First-principles data

compound, space group, case, theory, result
TaWAu, -, "(100)-cut slab, ≈8 Å thick, Au → Pt substitution at the outermost Au sites", HISS, electron work function 4.21 eV
Fe2P2O7, "C2/m, monoclinic", "Sb(P), substitution level 1/6", r2SCAN+rVV10, net magnetic moment of the simulation cell (spin only) 24 μB; maximum site-projected spin moment 3.606 μB